r2SCAN gives FeNi2P (Pnma) a field gradient Vzz (Fe) of -5.39 ×10²¹ V/m², a field gradient's asymmetry (Fe) of 0.28, a field gradient Vzz (Ni) of -2.97 ×10²¹ V/m², a field gradient's asymmetry (Ni) of 0.41, a quadrupole coupling size (Ni) of 11.7 MHz and a highest NQR line (Ni) of 5.99 MHz.
r2SCAN predicts that Y3Mn2Ru4 (P-1) has a magnetic moment of 0.23 μB/atom.
r2SCAN gives Rb3ScO3 (C2/m) an electron mass (at 12° from [101]) of 0.48 m_e, an electron mass (at 16° from [10−1]) of 0.51 m_e and an electron mass (along b) of 0.57 m_e.
r2SCAN predicts that WCo2B4 (Immm) has a plasma frequency of 4.03 eV, a rms Fermi velocity of 4.78 ×10⁵ m/s, a resistivity times mean free path of 15.4 ×10⁻¹⁶ Ω m², a lowest plasma frequency of 3.33 eV, a highest plasma frequency of 4.72 eV and a resistivity times mean free path along best axis of 11.8 ×10⁻¹⁶ Ω m².
r²SCAN+U shifted to the HSE06 gap gives Fe2AlO4 (P4122) a refractive index at long wavelengths of 2.04, an electronic permittivity of 4.14, a refractive index at 589 nm of 2.12, a birefringence at long wavelengths of 0.012, a birefringence at 589 nm of 0.013 and an onset of direct absorption at 1 per μm of 3.09 eV.
r2SCAN predicts that K2ThMo3O12 (C2/c) has a field gradient Vzz (K) of 1.28 ×10²¹ V/m², a field gradient's asymmetry (K) of 0.59, a quadrupole coupling size (K) of 1.87 MHz, a highest NQR line (K) of 0.985 MHz, a field gradient Vzz (Th) of 17.4 ×10²¹ V/m² and a field gradient's asymmetry (Th) of 0.97.
r²SCAN+U predicts that MgTi2O4 (P1) has a formation energy of -3.07 eV/atom.
r2SCAN predicts that CuIrS2 (C2/m) has an elastic constant (C46) of -2.6 GPa.
r2SCAN predicts that Pd3SbTe (Pmc21) has a resistivity times mean free path along worst axis of 37.1 ×10⁻¹⁶ Ω m².
r2SCAN gives Ca2MnAlS5 (Cmc21) a volume of 20.8 Å³/atom.
r2SCAN predicts that CaGa3Ge (Cm) has a reflectance (450 nm) of 60 %, a reflectance (550 nm) of 62 %, a reflectance (633 nm) of 60 % and a reflectance (650 nm) of 60 %.
r²SCAN+rVV10 gives K2CuBr3 (Pnma) a bulk over shear modulus of 1.94, a longitudinal sound speed of 3.14 km/s, a transverse sound speed of 1.73 km/s, a mean sound speed of 1.93 km/s, a Debye temperature of 188 K and a minimum lattice thermal conductivity of 0.39 W/(m K).
r²SCAN shifted to the HSE06 gap predicts that Ag2PbGaF8 (P2/m) has a refractive index at 589 nm (along b) of 1.05, a refractive index at 589 nm (at 18° from a) of 1.66 and a refractive index at 589 nm (at 24° from c) of 1.80.
r²SCAN+U+rVV10 gives Tl2WBr6 (I4/m) an energy above hull of 0.0 meV/atom and a density of 6.50 g/cm³.
r²SCAN+rVV10 predicts that C16H15NO5S (P-1) has an electron effective mass of 42.00 m_e.
r2SCAN gives MgGaN (P4/nmm) (remark: metallic, and in good metals electrons carry most of the heat) a bulk over shear modulus of 1.49, a longitudinal sound speed of 6.76 km/s, a transverse sound speed of 4.03 km/s, a mean sound speed of 4.46 km/s, a Debye temperature of 572 K and a minimum lattice thermal conductivity of 1.5 W/(m K).